Relaxed structures from a DFT study of ZrCp(NMe2)3 adsorbed on hydroxylated wurtzite ZnO(0001), with 5.6 bridging OH per nm²

They can include metastable forms and reference structures, such as a clean host or a free molecule. Learned potentials proposed many of the starting structures, and made any amorphous part.

A slab (C11H35N3O54Zn48Zr), relaxed in r2SCAN+rVV10 with the first 54 atoms held:
152
Lattice="11.174 0 0 -5.587 9.677 0 0 0 36" pbc="T T F"
H 0.863 1.576 5
H 6.45 1.576 5
H 0.863 4.802 5
H 6.45 4.801 5
H 0.863 8.027 5
H 6.45 8.027 5
O 0.86 1.577 5.964
O 6.447 1.577 5.964
O 3.672 3.197 5.997
O 9.259 3.197 5.997
O 0.86 4.803 5.964
O 6.447 4.803 5.964
O -1.915 6.423 5.997
O 3.672 6.423 5.997
O 0.86 8.028 5.964
O 6.447 8.029 5.964
O -1.915 9.648 5.997
O 3.672 9.649 5.997
Zn 4.475 1.585 6.592
Zn 10.062 1.585 6.592
Zn 1.898 3.19 6.626
Zn 7.486 3.19 6.626
Zn -1.112 4.81 6.592
Zn 4.475 4.81 6.592
Zn -3.688 6.416 6.626
Zn 1.899 6.416 6.626
Zn -1.112 8.036 6.592
Zn 4.475 8.036 6.592
Zn -3.688 9.642 6.626
Zn 1.898 9.642 6.626
O 4.606 1.587 8.586
O 10.193 1.587 8.586
O 1.752 3.179 8.559
O 7.339 3.179 8.559
O -0.981 4.812 8.586
O 4.606 4.812 8.586
O 1.752 6.405 8.559
O 7.339 6.405 8.559
O -0.981 8.038 8.586
O 4.606 8.038 8.586
O -3.836 9.63 8.559
O 1.752 9.63 8.559
Zn 3.638 3.2 9.166
Zn 9.225 3.2 9.166
Zn -1.949 6.425 9.166
Zn 3.638 6.425 9.166
Zn -1.949 9.651 9.166
Zn 3.638 9.651 9.166
Zn 0.864 1.565 9.272
Zn 6.451 1.565 9.272
Zn 0.864 4.791 9.272
Zn 6.451 4.79 9.272
Zn 0.864 8.016 9.272
Zn 6.451 8.016 9.272
O 3.601 3.15 11.137
O 9.202 3.22 11.125
O 3.57 6.408 11.138
O -1.994 6.462 11.129
O -1.964 9.609 11.124
O 3.594 9.67 11.136
O 0.877 1.554 11.233
O 6.469 1.602 11.235
O 0.9 4.777 11.241
O 6.457 4.813 11.214
O 0.907 8.019 11.232
O 6.425 8.005 11.208
Zn 4.559 1.538 11.732
Zn 10.137 1.603 11.714
Zn 4.547 4.792 11.68
Zn -1.028 4.851 11.684
Zn 4.526 8.031 11.704
Zn -0.99 8.027 11.783
Zn 1.8 3.155 11.926
Zn 7.394 3.228 11.904
Zn 7.367 6.42 11.93
Zn -3.784 9.587 11.864
Zn 1.778 9.649 11.929
Zn 1.77 6.405 11.973
O 4.484 4.736 13.603
O -1.03 4.946 13.6
O 4.433 8.045 13.637
O 4.552 1.45 13.677
O 10.129 1.679 13.666
O -0.891 8.037 13.714
O -3.784 9.514 13.822
O 7.372 0.074 13.915
O 7.447 3.312 13.896
O 7.338 6.439 13.897
O 1.81 3.062 13.976
O 1.749 6.34 14.005
Zn 9.292 0.034 14.328
Zn 3.748 3.1 14.344
Zn 3.681 6.369 14.325
Zn 0.769 1.405 14.369
Zn 6.368 1.726 14.381
Zn -1.83 3.332 14.358
Zn 0.73 4.692 14.426
Zn -1.944 6.515 14.383
Zn -1.914 9.548 14.444
Zn 6.219 7.994 14.542
Zn 6.251 4.836 14.552
Zn 0.806 8.061 14.672
O 10.965 0.031 15.641
O 5.36 3.108 15.647
O 5.243 6.339 15.635
O -0.492 3.807 15.843
O -1.333 6.504 16.237
H 7.971 0.38 16.295
H 3.212 7.896 16.341
O -1.655 9.234 16.336
H -1.082 5.578 16.39
H -0.205 3.198 16.529
H 10.939 0.025 16.603
H 5.277 2.961 16.596
H 5.167 6.331 16.593
N 1.147 8.341 16.63
H 6.249 0.717 16.663
H 2.184 6.497 16.721
H -3.741 7.044 16.788
H -2.499 9.291 16.842
C 7.091 0.057 16.89
C 2.341 7.557 16.936
H 6.139 7.88 17.682
C -4.047 7.394 17.778
H 7.356 0.219 17.941
H 3.834 1.225 17.869
Zr -0.934 7.872 17.945
H 0.965 5.236 17.966
H 2.646 7.65 17.988
H -1.646 4.698 18.216
N -3.071 8.295 18.328
H 5.335 2.007 18.419
H 6.961 6.488 18.401
C 4.537 1.286 18.696
C 0.29 5.699 18.67
C -1.081 5.399 18.812
N -0.491 9.673 19.038
H -4.483 9.392 19.454
H 4.022 1.742 19.558
C 0.618 6.689 19.625
C -3.552 8.813 19.588
C -1.604 6.208 19.838
H 1.6 7.101 19.796
H 6.692 1.047 19.943
H -2.807 9.463 20.047
C 5.981 0.232 20.162
H -2.628 6.219 20.174
C -0.556 6.999 20.348
H -3.795 8.017 20.316
H 0.982 9.034 20.426
H 5.426 0.552 21.061
H -0.65 7.721 21.142

A slab (C11H35N3O54Zn48Zr), relaxed in r2SCAN+rVV10 with the first 54 atoms held:
152
Lattice="11.174 0 0 -5.587 9.677 0 0 0 36" pbc="T T F"
H 0.863 1.576 5
H 6.45 1.576 5
H 0.863 4.802 5
H 6.45 4.801 5
H 0.863 8.027 5
H 6.45 8.027 5
O 0.86 1.577 5.964
O 6.447 1.577 5.964
O 3.672 3.197 5.997
O 9.259 3.197 5.997
O 0.86 4.803 5.964
O 6.447 4.803 5.964
O -1.915 6.423 5.997
O 3.672 6.423 5.997
O 0.86 8.028 5.964
O 6.447 8.029 5.964
O -1.915 9.648 5.997
O 3.672 9.649 5.997
Zn 4.475 1.585 6.592
Zn 10.062 1.585 6.592
Zn 1.898 3.19 6.626
Zn 7.486 3.19 6.626
Zn -1.112 4.81 6.592
Zn 4.475 4.81 6.592
Zn -3.688 6.416 6.626
Zn 1.899 6.416 6.626
Zn -1.112 8.036 6.592
Zn 4.475 8.036 6.592
Zn -3.688 9.642 6.626
Zn 1.898 9.642 6.626
O 4.606 1.587 8.586
O 10.193 1.587 8.586
O 1.752 3.179 8.559
O 7.339 3.179 8.559
O -0.981 4.812 8.586
O 4.606 4.812 8.586
O 1.752 6.405 8.559
O 7.339 6.405 8.559
O -0.981 8.038 8.586
O 4.606 8.038 8.586
O -3.836 9.63 8.559
O 1.752 9.63 8.559
Zn 3.638 3.2 9.166
Zn 9.225 3.2 9.166
Zn -1.949 6.425 9.166
Zn 3.638 6.425 9.166
Zn -1.949 9.651 9.166
Zn 3.638 9.651 9.166
Zn 0.864 1.565 9.272
Zn 6.451 1.565 9.272
Zn 0.864 4.791 9.272
Zn 6.451 4.79 9.272
Zn 0.864 8.016 9.272
Zn 6.451 8.016 9.272
O 3.59 3.175 11.132
O 9.186 3.218 11.122
O 3.578 6.415 11.131
O -1.998 6.462 11.129
O -1.961 9.61 11.133
O 3.574 9.667 11.14
O 0.87 1.547 11.231
O 6.486 1.591 11.236
O 0.895 4.771 11.234
O 6.451 4.8 11.216
O 0.903 8.026 11.242
O 6.42 8.015 11.206
Zn 4.567 1.564 11.678
Zn 10.126 1.599 11.707
Zn -1.033 4.841 11.666
Zn 4.545 4.805 11.696
Zn 4.523 8.041 11.716
Zn -0.991 8.019 11.791
Zn 1.788 3.146 11.922
Zn 7.387 3.221 11.931
Zn 7.35 6.421 11.912
Zn -3.788 9.588 11.876
Zn 1.778 6.399 11.951
Zn 1.775 9.647 11.973
O 4.561 1.544 13.61
O 10.105 1.678 13.646
O 4.486 4.781 13.625
O -1.028 4.919 13.582
O 4.421 8.068 13.641
O -0.908 8.01 13.742
O -3.755 9.523 13.843
O 7.424 3.293 13.929
O 7.315 6.439 13.868
O 7.339 0.046 14.004
O 1.794 3.043 13.969
O 1.763 6.31 13.958
Zn 3.724 3.148 14.323
Zn -1.975 6.46 14.331
Zn -1.873 9.61 14.321
Zn 9.267 0.046 14.371
Zn 0.736 1.393 14.394
Zn 6.329 1.706 14.441
Zn -1.843 3.318 14.363
Zn 0.734 4.674 14.405
Zn 3.686 6.408 14.356
Zn 6.25 4.856 14.558
Zn 6.207 8.012 14.597
Zn 0.833 8.001 14.67
O 10.884 0.079 15.616
O 5.311 3.108 15.681
O 5.272 6.402 15.666
O -0.503 3.81 15.835
O 4.651 0.008 16.083
H -3.121 8.128 16.098
O -1.478 6.402 16.233
H -1.113 5.503 16.351
H 4.44 0.847 16.506
H -0.241 3.219 16.547
H 11.059 0.045 16.57
H 5.269 3.155 16.642
H 2.693 6.412 16.55
H 5.307 6.553 16.619
N 1.101 7.833 16.674
H 3.021 8.762 16.693
H 7.222 0.195 16.782
H 1.069 5.718 16.799
H 2.181 0.935 17.147
C 1.718 6.559 17.052
C -3.422 8.367 17.114
C 2.008 8.9 17.11
C 1.856 0.002 17.594
Zr -1.014 8.028 17.614
H 5.886 1.346 17.941
H 7.196 6.357 17.93
C -4.031 7.434 18.015
H 1.914 6.514 18.129
H 2.119 8.924 18.203
H -1.969 5.111 18.291
H 4.483 1.986 18.84
C -4.49 9.546 18.753
C 5.302 1.241 18.858
H -0.476 4.475 19.014
C -4.667 8.162 19.017
N -0.789 9.576 19.015
C -1.257 5.251 19.104
N -0.689 6.583 19.087
H 0.765 0.679 19.39
H 5.959 1.53 19.693
H 6.009 7.747 19.883
H -1.787 5.057 20.05
H 1.002 5.971 20.202
C 0.206 6.734 20.216
H 0.677 7.718 20.21
C -1.457 9.47 20.302
H 3.311 0.524 20.378
H -1.895 8.48 20.433
H -0.763 9.66 21.134
H -0.324 6.614 21.174

A slab (C11H35N3O54Zn48Zr), relaxed in r2SCAN+rVV10 with the first 54 atoms held:
152
Lattice="11.174 0 0 -5.587 9.677 0 0 0 36" pbc="T T F"
H 0.863 1.576 5
H 6.45 1.576 5
H 0.863 4.802 5
H 6.45 4.801 5
H 0.863 8.027 5
H 6.45 8.027 5
O 0.86 1.577 5.964
O 6.447 1.577 5.964
O 3.672 3.197 5.997
O 9.259 3.197 5.997
O 0.86 4.803 5.964
O 6.447 4.803 5.964
O -1.915 6.423 5.997
O 3.672 6.423 5.997
O 0.86 8.028 5.964
O 6.447 8.029 5.964
O -1.915 9.648 5.997
O 3.672 9.649 5.997
Zn 4.475 1.585 6.592
Zn 10.062 1.585 6.592
Zn 1.898 3.19 6.626
Zn 7.486 3.19 6.626
Zn -1.112 4.81 6.592
Zn 4.475 4.81 6.592
Zn -3.688 6.416 6.626
Zn 1.899 6.416 6.626
Zn -1.112 8.036 6.592
Zn 4.475 8.036 6.592
Zn -3.688 9.642 6.626
Zn 1.898 9.642 6.626
O 4.606 1.587 8.586
O 10.193 1.587 8.586
O 1.752 3.179 8.559
O 7.339 3.179 8.559
O -0.981 4.812 8.586
O 4.606 4.812 8.586
O 1.752 6.405 8.559
O 7.339 6.405 8.559
O -0.981 8.038 8.586
O 4.606 8.038 8.586
O -3.836 9.63 8.559
O 1.752 9.63 8.559
Zn 3.638 3.2 9.166
Zn 9.225 3.2 9.166
Zn -1.949 6.425 9.166
Zn 3.638 6.425 9.166
Zn -1.949 9.651 9.166
Zn 3.638 9.651 9.166
Zn 0.864 1.565 9.272
Zn 6.451 1.565 9.272
Zn 0.864 4.791 9.272
Zn 6.451 4.79 9.272
Zn 0.864 8.016 9.272
Zn 6.451 8.016 9.272
O 3.59 0.01 11.129
O 3.621 3.157 11.124
O 9.177 3.219 11.137
O -1.974 6.446 11.125
O 3.597 6.376 11.137
O 3.567 9.634 11.138
O 0.835 1.552 11.207
O 6.491 1.569 11.232
O 0.873 4.781 11.233
O 6.467 4.828 11.236
O 0.896 8.003 11.242
O 6.454 8.039 11.214
Zn 10.11 1.58 11.704
Zn -1.041 4.829 11.717
Zn 4.557 4.764 11.73
Zn 4.543 8.018 11.679
Zn -1.032 8.077 11.686
Zn 4.594 1.575 11.783
Zn 1.799 3.136 11.86
Zn 7.361 3.197 11.932
Zn 1.796 6.381 11.927
Zn 7.392 6.454 11.904
Zn -3.81 9.646 11.931
Zn 1.766 9.631 11.974
O 10.012 1.595 13.637
O 4.478 7.962 13.602
O -1.036 8.174 13.603
O 4.689 1.584 13.715
O 4.547 4.677 13.674
O -1.051 4.905 13.669
O 1.795 3.063 13.817
O 7.366 3.299 13.92
O -3.731 6.537 13.895
O -3.842 9.665 13.898
O 1.803 6.288 13.977
O 1.742 9.566 14.004
Zn 9.287 3.259 14.331
Zn 3.742 6.326 14.342
Zn 3.673 9.595 14.324
Zn 3.636 0.065 14.39
Zn 3.665 3.098 14.435
Zn 0.764 4.63 14.368
Zn 6.363 4.952 14.381
Zn -1.834 6.56 14.361
Zn 0.724 7.919 14.429
Zn 0.625 1.542 14.542
Zn 6.244 8.061 14.551
Zn 6.384 1.611 14.676
O -0.212 3.254 15.641
O 5.356 6.334 15.645
O 5.233 9.563 15.634
O -0.498 7.041 15.848
O 4.232 0.058 16.248
O 3.908 2.788 16.329
H 7.99 3.567 16.315
H 8.772 1.394 16.365
H -1.1 8.811 16.406
H -0.209 6.428 16.531
N 6.714 1.879 16.637
H -0.233 3.248 16.604
H 5.272 6.186 16.593
H 5.155 9.557 16.591
H 7.712 0.012 16.72
H 6.275 3.942 16.673
H 1.812 0.578 16.813
H 3.059 2.845 16.829
C 7.889 1.066 16.948
C 7.1 3.262 16.904
H 0.512 1.433 17.681
C 1.503 0.955 17.791
H 3.848 4.485 17.798
Zr 4.616 1.443 17.948
H 8.185 1.142 18.004
H 7.361 3.416 17.958
H 0.921 8.481 18.029
H -1.694 7.952 18.248
N 2.473 1.878 18.315
H 1.34 0.069 18.442
H 5.338 5.26 18.39
C 4.524 4.549 18.648
C 0.238 8.955 18.716
C -1.136 8.66 18.844
N 5.062 3.258 19.02
H 1.052 2.99 19.413
H 3.987 5.019 19.488
C 1.99 2.427 19.561
C 6.143 0.28 19.663
H 7.123 0.692 19.84
H 6.648 4.308 19.942
C -1.67 9.482 19.853
H 2.729 3.098 19.999
C 5.924 3.504 20.159
H -2.698 9.499 20.177
H 1.758 1.649 20.313
C 4.96 0.601 20.367
H 6.498 2.629 20.451
H 5.353 3.845 21.04
H 4.856 1.333 21.15

A slab (C11H35N3O54Zn48Zr), relaxed in r2SCAN+rVV10 with the first 54 atoms held:
152
Lattice="11.174 0 0 -5.587 9.677 0 0 0 36" pbc="T T F"
H 0.863 1.576 5
H 6.45 1.576 5
H 0.863 4.802 5
H 6.45 4.801 5
H 0.863 8.027 5
H 6.45 8.027 5
O 0.86 1.577 5.964
O 6.447 1.577 5.964
O 3.672 3.197 5.997
O 9.259 3.197 5.997
O 0.86 4.803 5.964
O 6.447 4.803 5.964
O -1.915 6.423 5.997
O 3.672 6.423 5.997
O 0.86 8.028 5.964
O 6.447 8.029 5.964
O -1.915 9.648 5.997
O 3.672 9.649 5.997
Zn 4.475 1.585 6.592
Zn 10.062 1.585 6.592
Zn 1.898 3.19 6.626
Zn 7.486 3.19 6.626
Zn -1.112 4.81 6.592
Zn 4.475 4.81 6.592
Zn -3.688 6.416 6.626
Zn 1.899 6.416 6.626
Zn -1.112 8.036 6.592
Zn 4.475 8.036 6.592
Zn -3.688 9.642 6.626
Zn 1.898 9.642 6.626
O 4.606 1.587 8.586
O 10.193 1.587 8.586
O 1.752 3.179 8.559
O 7.339 3.179 8.559
O -0.981 4.812 8.586
O 4.606 4.812 8.586
O 1.752 6.405 8.559
O 7.339 6.405 8.559
O -0.981 8.038 8.586
O 4.606 8.038 8.586
O -3.836 9.63 8.559
O 1.752 9.63 8.559
Zn 3.638 3.2 9.166
Zn 9.225 3.2 9.166
Zn -1.949 6.425 9.166
Zn 3.638 6.425 9.166
Zn -1.949 9.651 9.166
Zn 3.638 9.651 9.166
Zn 0.864 1.565 9.272
Zn 6.451 1.565 9.272
Zn 0.864 4.791 9.272
Zn 6.451 4.79 9.272
Zn 0.864 8.016 9.272
Zn 6.451 8.016 9.272
O 3.588 3.183 11.127
O 9.183 3.201 11.125
O -1.997 6.426 11.128
O 3.607 6.403 11.125
O -2.025 9.641 11.116
O 3.562 9.643 11.142
O 0.864 1.585 11.224
O 6.475 1.583 11.244
O 0.887 4.778 11.221
O 6.476 4.822 11.224
O 0.892 8.021 11.246
O 6.45 8.02 11.224
Zn 4.544 1.565 11.681
Zn 10.132 1.579 11.698
Zn -1.023 4.816 11.688
Zn 4.566 4.785 11.699
Zn -1.04 8.045 11.681
Zn 4.544 8.032 11.701
Zn 7.381 3.219 11.921
Zn 1.801 6.378 11.904
Zn -3.838 9.641 11.929
Zn 1.79 3.173 11.971
Zn 7.375 6.431 11.962
Zn 1.765 9.645 11.974
O 4.536 1.498 13.604
O 10.058 1.581 13.627
O 4.569 4.741 13.627
O -1.026 4.842 13.615
O 4.476 8.02 13.63
O -1.039 8.094 13.607
O 7.413 3.277 13.926
O 1.845 6.325 13.906
O -3.893 9.646 13.907
O 1.824 3.155 13.959
O 7.414 6.464 13.956
O 1.71 9.646 14.059
Zn -1.857 3.236 14.324
Zn 3.747 6.357 14.316
Zn -1.842 6.455 14.332
Zn -1.997 9.655 14.318
Zn 3.747 3.131 14.371
Zn 0.741 7.892 14.394
Zn 3.685 9.64 14.36
Zn 6.293 1.704 14.455
Zn 0.643 1.579 14.579
Zn 0.704 4.768 14.582
Zn 6.302 4.845 14.575
Zn 6.235 8.038 14.583
O 5.317 2.985 15.707
O -0.294 3.227 15.687
O 5.317 6.366 15.686
O -0.243 6.556 15.678
O 5.248 9.637 15.713
H -1.15 8.418 16.092
O -1.37 9.358 16.189
H 1.662 9.624 16.325
H 2.478 1.248 16.452
H 4.965 2.577 16.546
H -0.4 3.248 16.643
H 5.212 6.315 16.641
H -0.488 6.753 16.622
H 2.575 3.014 16.68
H 5.1 9.64 16.664
H -3.112 7.801 16.801
H -2.772 6.079 17.075
C 2.64 2.034 17.196
C 1.557 9.653 17.401
C -2.771 7.079 17.551
H 6.94 2.156 17.809
N 3.909 1.861 17.864
H 1.779 2.012 17.89
H 1.579 7.497 17.955
N -1.459 7.432 18.066
C 6.988 1.144 18.186
H -3.542 7.039 18.34
C 1.52 8.532 18.262
Zr -0.839 9.562 18.297
H 3.968 3.9 18.422
H -1.205 5.464 18.808
C 4.047 2.895 18.873
H -3.345 9.467 18.9
C -1.137 6.514 19.143
H 5.016 2.833 19.37
C 6.839 0.741 19.531
H -0.122 6.674 19.51
C 1.324 9.005 19.578
H 3.272 2.829 19.654
H -1.817 6.619 20.005
C -3.104 9.528 19.975
N -1.678 9.602 20.189
H 1.953 0.737 20.358
H 6.683 1.395 20.375
H -3.555 8.639 20.441
H 1.23 8.397 20.465
C 4.231 0.009 21.586
H 5.309 0.058 21.736
H 3.787 0.901 22.057
H -1.731 8.814 22.147

A slab (H12O54Zn48), relaxed in r2SCAN+rVV10 with the first 54 atoms held:
114
Lattice="11.174 0 0 -5.587 9.677 0 0 0 29" pbc="T T F"
H 0.863 1.576 5
H 6.45 1.576 5
H 0.863 4.802 5
H 6.45 4.801 5
H 0.863 8.027 5
H 6.45 8.027 5
O 0.86 1.577 5.964
O 6.447 1.577 5.964
O 3.672 3.197 5.997
O 9.259 3.197 5.997
O 0.86 4.803 5.964
O 6.447 4.803 5.964
O -1.915 6.423 5.997
O 3.672 6.423 5.997
O 0.86 8.028 5.964
O 6.447 8.029 5.964
O -1.915 9.648 5.997
O 3.672 9.649 5.997
Zn 4.475 1.585 6.592
Zn 10.062 1.585 6.592
Zn 1.898 3.19 6.626
Zn 7.486 3.19 6.626
Zn -1.112 4.81 6.592
Zn 4.475 4.81 6.592
Zn -3.688 6.416 6.626
Zn 1.899 6.416 6.626
Zn -1.112 8.036 6.592
Zn 4.475 8.036 6.592
Zn -3.688 9.642 6.626
Zn 1.898 9.642 6.626
O 4.606 1.587 8.586
O 10.193 1.587 8.586
O 1.752 3.179 8.559
O 7.339 3.179 8.559
O -0.981 4.812 8.586
O 4.606 4.812 8.586
O 1.752 6.405 8.559
O 7.339 6.405 8.559
O -0.981 8.038 8.586
O 4.606 8.038 8.586
O -3.836 9.63 8.559
O 1.752 9.63 8.559
Zn 3.638 3.2 9.166
Zn 9.225 3.2 9.166
Zn -1.949 6.425 9.166
Zn 3.638 6.425 9.166
Zn -1.949 9.651 9.166
Zn 3.638 9.651 9.166
Zn 0.864 1.565 9.272
Zn 6.451 1.565 9.272
Zn 0.864 4.791 9.272
Zn 6.451 4.79 9.272
Zn 0.864 8.016 9.272
Zn 6.451 8.016 9.272
O 3.593 3.212 11.103
O 9.162 3.217 11.145
O -2.006 6.44 11.131
O 3.585 6.434 11.12
O -2.01 9.67 11.114
O 3.586 9.654 11.131
O 0.868 1.546 11.225
O 6.492 1.568 11.237
O 0.866 4.775 11.24
O 6.49 4.797 11.23
O 0.881 8.004 11.237
O 6.48 8.015 11.231
Zn 4.56 1.597 11.659
Zn 10.132 1.599 11.692
Zn -1.053 4.834 11.71
Zn 4.571 4.817 11.666
Zn 4.569 8.041 11.681
Zn -1.049 8.06 11.68
Zn 1.802 3.144 11.902
Zn 1.792 6.382 11.92
Zn 1.786 9.618 11.936
Zn 7.357 3.192 11.99
Zn 7.37 6.408 11.99
Zn -3.798 9.624 11.969
O 10.08 1.642 13.624
O 4.55 1.679 13.562
O 4.527 4.86 13.568
O 4.525 8.068 13.604
O -1.062 8.161 13.597
O -1.07 4.91 13.659
O 1.82 3.101 13.892
O 7.349 3.169 14.032
O 1.787 6.319 13.96
O 7.392 6.412 13.988
O -3.78 9.634 13.964
O 1.785 9.556 13.975
Zn 9.281 3.268 14.34
Zn 3.724 6.445 14.314
Zn 3.715 9.675 14.32
Zn 3.723 0.095 14.375
Zn 3.721 3.256 14.359
Zn 0.736 4.672 14.378
Zn -1.876 6.554 14.387
Zn 0.701 7.931 14.429
Zn 6.283 1.512 14.464
Zn 0.671 1.553 14.549
Zn 6.203 4.819 14.64
Zn 6.267 8.039 14.584
O 10.861 0.041 15.689
O -0.264 3.32 15.675
O 5.26 6.516 15.686
O 5.059 0.561 15.835
O -0.502 7.032 15.831
O 4.976 3.603 15.855
H 5.146 2.824 16.397
H -0.288 9.506 16.413
H -0.213 6.418 16.511
H 10.755 0.051 16.644
H -0.321 3.35 16.633
H 5.135 6.346 16.623
